First-principles data

a free-standing (-111) film of 8 cation layers cut from monoclinic (P21/c) Hf0.5Zr0.5O2, Hf and Zr in alternate planes, with 4 H2O taken up on each face per 44 Å² cell by one-shot HSE06 on r2SCAN+rVV10 orbitals and geometries (remark: the same calculation in r2SCAN+rVV10 missed its lab check) => surface energy (mean of both faces, relative to the crystal and free H2O at 0 K) -0.3 J m-2, adsorption energy per H₂O relative to the bare film (negative if favorable) -0.949 eV
gaseous Al(SiCl3)Cl2, name: dichloro(trichlorosilyl)aluminium by ωB97M-V without VV10//ωB97X-D3(BJ) (remark: not checked against measurements) => electronic contribution to the mean static polarizability 17.8 Å3
structurally amorphous Ta₄₈Si₁₂N₄₀, from a melt-quench simulation by r2SCAN on PBEsol geometries (remark: a learned potential made the glass) => DOS(EF) 0.32 states/(eV atom)
vapor-phase conversion of Ni(CO)₃ into Ni(SiH₂Cl)Cl(CO)₃ via SiH₂Cl₂ oxidative addition by ωB97X-D3(BJ) => Hirshfeld charge of Ni in the first reactant -0.04 e, bond distance d(Si–Cl) (reactant 2, reacting bond) 2.04 Å, Si–Cl Mayer bond order in the second reactant (reacting bond) 1.18, Si Hirshfeld charge (reactant 2) 0.35 e
aqueous conversion of [Ba(NH3)(H2O)8]²⁺ (capped square antiprismatic, singlet) to [Ba(NH3)(H2O)7]²⁺ (square antiprismatic, singlet), mass-balanced with liquid-phase water by PBE0-D3(BJ)/SMD//B3LYP-D4 with no outer waters (remark: not checked against measurements) => ΔG°(25 °C) -12.2 kJ/mol
wurtzite GaN co-doped with Zn (25% of cation sites) and Ti (25% of cation sites), no applied stress, one quasirandom Ga₂₄Zn₁₂Ti₁₂N₄₈ supercell, single-domain homogeneous reversal by way of the h-BN-type structure by HSE06 on r2SCAN+rVV10 geometries (remark: not checked against measurements) => ferroelectric switching barrier 236.7 meV per formula unit
second intermediate in the aqueous cleavage of the Ge-S bond of Ge(OH)3-SGeH3 (a cluster model of sulfur-passivated germanium) by H2O2 (keeping its O-O bond), 3 further explicit waters, etchant at 1 mol/L, associative path; at this point: adduct by ωB97M-V/SMD//B3LYP-D4 => Wiberg bond order between the central Ge and the leaving S 0.34, q_IAO(central Ge) 1.66 e, leaving S atom charge (IAO) -0.22 e
NbH⁺ + H + 2e⁻ channel in electron ionization of gaseous NbH₂ by PBE0-D3(BJ)//ωB97X-D3(BJ) (remark: not checked against measurements) => thermodynamic threshold (T = 0 K) 9.71 eV
V_O–N complex near the a-HfO₂/a-InGa₃Zn₂O₈ interface, at a depth of 2.0 Å in amorphous HfO₂ from interface 1 by HSE06 (remark: one site in one model; includes a wider rearrangement of the stack; a lower structure may be missing; not checked against measurements) => ΔE_pass relative to N₂ molecules, EF at mid-gap of a-InGa₃Zn₂O₈ (negative = exothermic) 0.08 eV, DFT reaction energy of NH₃ passivation with 3/2 H₂ by-product, EF at mid-gap in amorphous InGa₃Zn₂O₈ (negative values exothermic) 1.19 eV
gaseous PtCl2(CO), name: carbonyldichloroplatinum by binary-encounter-Bethe (BEB) theory on Hartree-Fock orbitals with an ωB97M-V threshold (remark: not checked against measurements; Hartree-Fock's electronic state may differ from DFT's) => total electron ionization cross section at 100 eV 13.2 Å², total electron ionization cross section at 200 eV 10.7 Å², total electron ionization cross section at 500 eV 6.45 Å², total electron ionization cross section at 1000 eV 3.95 Å²
reaction H2* → 2 H* on Ir(111) precovered with 2.5 (MeCp) per nm², simulation cell of 1.61 nm² in the surface plane by RPBE//rev-vdW-DF2 (remark: the saddle is mainly another motion than the bond's breaking; the clean surface's cell may differ in width; the clean surface's value is doubtful) => change in transition-state energy from the clean surface, with both energies relative to the gas 0.46 eV
dehydrated a-SiO₂ surface carrying free OH groups (1.4 per nm²) alongside strained, exposed Si atoms, C atom (bonded to 3 H and C; one of 4 alike) of intact adsorbed SiH3(NiPr2), coverage 0.69 × 10¹⁴ cm⁻² by r2SCAN ΔSCF on r2SCAN+rVV10 geometries (remark: not checked against measurements; one small patch, and a learned potential made the glass; the surface is metastable, as it has a lower form; at best metastable, as a reacted form is lower) => C 1s binding energy shift relative to C bonded to 3 H and C in gas-phase SiH₃(NiPr₂) 0.22 eV, C 1s chemical shift in the initial-state approximation, referenced to carbon bonded to 3 H and one C in the free SiH₃(NiPr₂) molecule 1.03 eV, final-state contribution to the C 1s core-level shift relative to C bonded to 3 H and C in gas-phase SiH₃(NiPr₂) -0.81 eV
P + Sb system (two neutral atoms in free space), lowest state found, E_int/Vnn, with Vnn the nuclear repulsion energy by scalar-relativistic r2SCAN (remark: not checked against measurements) => screening function of the repulsive pair potential at 1.3 Å 0.00436, screening function of the repulsive pair potential at 1.4 Å 0.00300, screening function of the repulsive pair potential at 1.5 Å 0.00192, screening function of the repulsive pair potential at 1.6 Å 0.00109, screening function of the repulsive pair potential at 1.8 Å 8e-06, screening function of the repulsive pair potential at 2 Å -0.000517
the reaction Ti(N(CH3)2)4* → Ti(CH3NCH2)(N(CH3)2)3* + H* on Si-terminated C54-TiSi2(111) precovered with 17.6 Ti per nm², 1.82 nm² cell by RPBE//rev-vdW-DF2 (remark: the barrier may be too high, as the path starts above the reactants' lowest state; the program warned about an electronic state) => transition-state energy relative to the gas-phase reactant 0.22 eV
the aqueous equilibrium [Zr(OH)2(H2O)6]²⁺ + NO3⁻ + H⁺ ⇌ [Zr(NO3)(OH)(H2O)5]²⁺ + 2 H2O, ligand, in any protonation state: nitrate by ωB97M-V/C-PCM//B3LYP-D4 with no outer waters and a literature proton hydration energy (remark: not checked against measurements, and ωB97M-V/SMD's mean absolute error on binding constants is 8.1 log units) => log10 equilibrium constant (25 °C) -0.8
bare RuAl(110), C atom (bonded to 3 H and Si; one of 3 alike) of intact adsorbed SiMe3Cl, coverage 1.00 per nm² by r2SCAN on r2SCAN+rVV10 geometries (remark: at best metastable, as a reacted form is lower) => C Bader charge (ground state) -0.73 e, max–min spread in initial-state C 1s chemical shifts among like atoms 0.22 eV
gaseous B(GeH3)Cl2, name: dichloro(germyl)borane by ωB97M-V//ωB97X-D3(BJ) (remark: not checked against measurements) => vertical ionization potential 10.43 eV, adiabatic ionisation energy 9.52 eV, VEA 0.27 eV, adiabatic electron affinity EA_ad 0.69 eV, vertical detachment energy of the anion 1.33 eV
AlN, substitutional Au on the Al site by DD-RSH-CAM => zero-phonon line energy E_ZPL for capture of a hole by the defect with charge -2 3.30 eV, dFC (hole capture, initial charge state -2) 0.64 eV, average phonon energy for hole capture in charge state -2 73 meV, lower bound on the electron–phonon coupling strength (Huang–Rhys S) for hole capture at defect charge -2 8.8, classical barrier for nonradiative hole capture in charge state -2 2.75 eV, emission peak energy for radiative hole capture in charge state -2 2.66 eV
C on S's site in free-standing monolayer 1T-ZrS2 by dielectric-dependent range-separated hybrid r2SCAN (remark: a charge is only barely stable) => thermodynamically stable charge state with the Fermi level at mid-gap 0.00 e, most positive stable charge state 2 e, stable charge state, min. -2 e
gas-phase reaction WCl5(py) → WCl5 + pyridine, py: pyridine by ωB97M-V//PBE0-D3(BJ) (remark: this method missed its lab check; spin-orbit coupling is treated only roughly) => bond dissociation enthalpy at 298 K 122.6 kJ/mol, free energy change ΔG for the reaction at 298 K, 1 bar 71 kJ/mol, free energy change ΔG for the reaction at 500 K, 1 bar 36 kJ/mol, free energy change ΔG for the reaction at 700 K, 1 bar 1 kJ/mol
gas-phase dissociative electron attachment e⁻ + InH(NMe2) → In(NMe2) + H⁻ by CCSD(T)//ωB97X-D3(BJ) (remark: not checked against measurements) => thermodynamic threshold (T = 0 K) 0.31 eV
O-substituted monolayer MoS₂ with 8.6 S atoms per nm² replaced, removal of one surface atom as MoO3(g), lateral cell area of 1.40 nm² by HSE06//r2SCAN+rVV10 (remark: not checked against measurements; an upper bound) => energy of removal at the most favourable site found, using surface ligands where any are needed 9.57 eV
the reaction CHCHC(O)CHCHCCH* → CHCHC(O)CHCHC* + CH* on Mo(110) by optB88-vdW//rev-vdW-DF2 (remark: the same calculation in rev-vdW-DF2 missed its lab check) => reaction barrier measured from the adsorbed reactant 0.70 eV
dissociative electron capture by gaseous VO(NH₂) to give V(NH₂)⁻ and atomic oxygen by ωB97M-V//ωB97X-D3(BJ) (remark: not checked against measurements) => thermodynamic threshold (T = 0 K) 5.54 eV
aminated m-HfO₂(001) (initially 3.8 μ-NH₂ nm⁻² and 3.8 μ-OH nm⁻²) at an adsorbed HF coverage of 7.6 nm⁻², lateral cell area of 1.05 nm² by r2SCAN+rVV10 (remark: a rebuilt layer, which a real surface needn't reach; from a provisional projection; the starting surface has a lower form) => ICOHP(F-Hf), mean for added F bonded to 2 Hf -3.61 eV, mean fluorine–hafnium bond order (ICOBI) for added fluorine bound to 2 Hf 0.36
YAG (Y₃Al₅O₁₂), substitutional Si on the Y site by r2SCAN with HSE06 band edges (remark: a charge may not be stable; this method missed its lab check on levels) => zero-phonon line energy E_ZPL for capture of a hole by the defect with charge 0 4.56 eV, dFC (hole capture, initial charge state 0) 2.22 eV, average phonon energy for hole capture in charge state 0 43 meV, lower bound on the electron–phonon coupling strength (Huang–Rhys S) for hole capture at defect charge 0 51.5, classical barrier for nonradiative hole capture in charge state 0 0.62 eV, emission bandwidth at room temperature for hole capture by a center of charge 0 0.88 eV
W at the Mo/β-Si₃N₄ coincidence phase boundary, (110) plane of Mo against (0001) plane of β-Si₃N₄, lowest-energy site, one solute atom per 1.05 nm², 15:2 surface unit cell match, twist angle 19.5°, Si₃N₄ strain 3.6% and 1.5% by r²SCAN (remark: an idealized interface, with no sites tried inside the Si3N4) => shortest W-Mo distance from the solute 2.69 Å, Bader charge of the W solute -0.11 e, Hirshfeld magnetic moment on the W solute atom 0.00 μ_B, site volume of the W solute from Voronoi tessellation 15.6 Å3
Ti + Tc system (two neutral atoms in free space), lowest-energy state found, with respect to the isolated atoms by scalar-relativistic CCSD(T) (remark: not checked against measurements) => pair potential V(r) at r = 0.35 Å 4375.7 eV, pair potential V(r) at r = 0.4 Å 3039.7 eV, pair potential V(r) at r = 0.45 Å 2185.6 eV, pair potential V(r) at r = 0.5 Å 1607.1 eV, pair potential V(r) at r = 0.6 Å 915.0 eV, pair potential V(r) at r = 0.8 Å 296.5 eV
rhombohedral ZnInGaO₄ (space group R3m, #160), substitutional Al on the In site, ordered structure, neutral charge state by r²SCAN => Al self-force constant along the softest principal axis 10.9 eV/Å², on-site IFC of Al (intermediate axis) 14.4 eV/Å², on-site force constant of Al along the stiffest direction 14.4 eV/Å²
amorphous In-Ga-Zn oxide (In:Ga:Zn = 1:1:4), H atom (neighbours Zn at 1.66 Å (which has 3 O), Zn at 1.83 Å (4 O); nearest O at 2.44 and 2.64 Å) at interstitial H (charge -1; as H on metal; nearest metals Zn at 1.7 Å, Zn at 1.8 Å, Zn at 2.4 Å, Zn at 2.6 Å and Zn at 2.6 Å) by r²SCAN (remark: such values missed their lab check, which had only other elements; a learned potential made the glass; usually not the lowest form at this charge; the sign means little, as η is near 1) => NQCC C_Q for ²H 0.033 MHz, asymmetry parameter of the nuclear quadrupole interaction 0.90
inward diffusion of H at the Al-terminated Al3Ta(110) surface, the most weakly bound atom of an adsorbed layer of 10.0 H atoms/nm² (7 per cell), with the others left on the surface, from its most stable site on the surface to that up to 2.15 Å deep, no tunneling by r2SCAN+rVV10 + harmonic transition-state theory on rescaled rev-vdW-DF2 geometries and vibrations (remark: not checked against measurements) => log₁₀ rate constant (s⁻¹) at 200 °C 1.9, log₁₀ rate constant (s⁻¹) at 300 °C 3.9, log₁₀ rate constant (s⁻¹) at 400 °C 5.3
dissociation of adsorbed CH₃CH₂CH₂CH₃ into adsorbed CH₃CH₂CH₂CH₂ and H on Mo/Si-terminated tetragonal MoSi₂(110) by r2SCAN+rVV10//rev-vdW-DF2 (remark: the same calculation in rev-vdW-DF2 missed its lab check) => reaction barrier measured from the adsorbed reactant 1.12 eV, transition-state energy relative to the gas-phase reactant 0.50 eV